DFT results

Crystal, Symmetry, Functional, Result
tetragonal AgCa2Cu3Ga4, No. 115, r2SCAN, ρλ product along the least favorable axis 13.8 ×10⁻¹⁶ Ω m²
K2HgF4, Fdd2, r2SCAN, conduction-band effective mass 0.70 m_0